Calculations on a surface Ti atom (bonded to 5 N, and to Si of the adsorbate; level with the adsorbate-free surface's top heavy atom) beside reacted SiMe2Cl2 (split into C2H6ClSi (on Ti) and Cl (on Ti)) on clean TiN(100) surface (adsorption density 0.86 nm⁻²) with RPBE ΔSCF on r²SCAN+rVV10 geometries (remark: its lab check passed, but had no case like this; other products may be lower) yield a Ti 2p3/2 chemical shift referenced to the substrate's own Ti 2p3/2 line of -0.01 eV. Calculations on a surface Ti atom (bonded to 5 O, and to Br of the adsorbate; 2.4 Å below the adsorbate-free surface's top heavy atom) beside reacted HBr (split into Br (on Ti) and H (on O)) on chlorinated rutile TiO2(110), with 2.6 terminal Cl and 2.6 bridging Cl per nm² (adsorption density 0.87 nm⁻²) with r²SCAN ΔSCF on r²SCAN+rVV10 geometries (remark: its lab check passed, but had no case like this; the substrate's Ti line converged slowly; other products may be lower; less sure, as electrons probably drifted into a level that the hole pulls down; less sure for a transition metal in a compound) yield a Ti 2p3/2 chemical shift referenced to the substrate's own Ti 2p3/2 line of -0.13 eV and a final-state (screening) contribution to the Ti 2p3/2 binding energy shift from the substrate line of -0.07 eV.